Simulation summary

We ran r2SCAN and r2SCAN+rVV10 on barium hexafluorophosphate (Ba(PF6)2) (P1, triclinic) (remark: signs depend on the cell's orientation) and found that its ions' part of the Pockels coefficient (r12) is 1.78 pm/V, its ions' part of the Pockels coefficient (r61) is 1.70 pm/V, its ions' part of the Pockels coefficient (r22) is -1.58 pm/V, its ions' part of the Pockels coefficient (r52) is 0.27 pm/V, its ions' part of the Pockels coefficient (r41) is 0.21 pm/V and its ions' part of the Pockels coefficient (r63) is -0.02 pm/V.
When GdOs2CP (Cmcm, orthorhombic) is calculated with r2SCAN meta-GGA, the rms displacement along one axis at 0 K (Gd) is 0.031 Å, the rms displacement along one axis at 0 K (Os) is 0.029 Å, the rms displacement along one axis at 0 K (C) is 0.053 Å and the rms displacement along one axis at 0 K (P) is 0.043 Å.
When BaCo3O6 (C2/m, monoclinic) (at T = 300 K) is calculated with r2SCAN+U, the median free path (heat carriers) is 29 nm, the median speed (heat carriers) is 4.4 km/s and the median lifetime (heat carriers) is 6.5 ps.
When MgZrSe3 (P21/m, monoclinic) (at T = 600 K) is calculated with r2SCAN+rVV10, the median free path (heat carriers) is 11 nm, the median speed (heat carriers) is 2.1 km/s and the median lifetime (heat carriers) is 4.7 ps.
We ran r2SCAN + SOC on holes in orthorhombic SiS2 (Ibam) and found that its Seebeck coefficient at 300 K (doping 1e+18 per cm³) is 640 μV/K, its Seebeck coefficient at 300 K (doping 1e+19 per cm³) is 442 μV/K, its Seebeck coefficient at 300 K (doping 1e+20 per cm³) is 249 μV/K and its Seebeck coefficient at 300 K (doping 1e+21 per cm³) is 78 μV/K.
We ran r2SCAN meta-GGA on Mg3ZnS4 (P-43m, cubic) and found that its rms displacement along one axis at 298 K (Mg) is 0.109 Å, its rms displacement along one axis at 298 K (Zn) is 0.110 Å and its rms displacement along one axis at 298 K (S) is 0.101 Å.
When Al(TeO3)F (P21/c, monoclinic) is calculated with r2SCAN meta-GGA (remark: without LO-TO splitting), the highest zone-center phonon frequency is 823 cm⁻¹.
When hole carriers in Gd2S3-type yttrium sesquioxide (Pnma, orthorhombic) is calculated with HSE06 + SOC, the Seebeck coefficient at 300 K (doping 1e+18 per cm³) is 712 μV/K, the Seebeck coefficient at 300 K (doping 1e+19 per cm³) is 515 μV/K, the Seebeck coefficient at 300 K (doping 1e+20 per cm³) is 321 μV/K and the Seebeck coefficient at 300 K (doping 1e+21 per cm³) is 145 μV/K.
When BaYCuSeS2 (Cmcm, orthorhombic) is calculated with r2SCAN meta-GGA (remark: has imaginary modes), the most imaginary phonon frequency is -25 cm-1, the highest phonon frequency is 291 cm-1 and the highest longitudinal phonon frequency at gamma is 291 cm-1.
When NaClO4·2H2O (P-1) is calculated with r2SCAN+rVV10 and r2SCAN, the electron Frohlich coupling is 3.73, the electron polaron binding is 193 meV, the electron polaron mass is 1.3 m_e, the hole Frohlich coupling is 18.0 and the mean longitudinal polar phonon is 49 meV.
We ran HSE06 + SOC on hole carriers in SrBiO2Cl (Cmcm, orthorhombic) and found that its Seebeck coefficient at 600 K (doping 1e+18 per cm³) is 737 μV/K, its Seebeck coefficient at 600 K (doping 1e+19 per cm³) is 539 μV/K, its Seebeck coefficient at 600 K (doping 1e+20 per cm³) is 340 μV/K and its Seebeck coefficient at 600 K (doping 1e+21 per cm³) is 140 μV/K.
We ran r2SCAN+U on NaNiF3 (Pnma) and found that its rms displacement at 298 K (F, a) is 0.103 Å, its rms displacement at 298 K (F, b) is 0.107 Å and its rms displacement at 298 K (F, c) is 0.104 Å.